With r2SCAN+rVV10, we obtain for tetragonal (P42/nmc) Hf0.5Zr0.5O2 with Si on 6.25% of the cation sites (clamped to the polar phase's (111) plane at 0% biaxial strain, in its own lowest orientation, one quasi-random Hf15Zr15Si2O64 cell) (remark: the tetragonal cell is distorted, and is tetragonal only on average) an effective CN of Si of 4.0, a mean bond distance of Si to its bonded neighbours of 1.674 Å, an effective CN of Hf of 6.2, a mean bond distance of Hf to its bonded neighbours of 2.114 Å, an effective CN of Zr of 6.5 and a mean bond distance of Zr to its bonded neighbours of 2.142 Å. With r2SCAN+rVV10, we obtain for non-polar Pbcn-phase HfO₂:Si (3.12% cation-site substitution) with uncompensated vacancies on 1.56% of the O sites (zero pressure, one Hf₃₁SiO₆₃ SQS) an effective CN of Si of 3.0, a mean bond distance of Si to its bonded neighbours of 1.761 Å, an effective CN of Hf of 5.8, a mean bond distance of Hf to its bonded neighbours of 2.077 Å, an effective CN of O of 2.8 and a mean bond distance of O to its bonded neighbours of 2.065 Å.